Calculated properties

Calculations on orthorhombic Sr3Ni3Si7 (Amm2, no. 38) with DFT (r2SCAN) yield a shear modulus G of 59.4 GPa, a Young's modulus E of 147 GPa, a Poisson's ratio of 0.24, a mass per unit volume of 4.57 g/cc, a K of 91.9 GPa and a universal elastic anisotropy (AU) of 0.15.
With DFT (r2SCAN), we obtain for monoclinic Zn2(BO3)(OH) (P21, no. 4) a shear modulus G of 22.5 GPa, a Young's modulus E of 53.7 GPa, a Poisson's ratio of 0.20, a mass per unit volume of 3.65 g/cc, a K of 19.2 GPa and a universal elastic anisotropy (AU) of 6.2.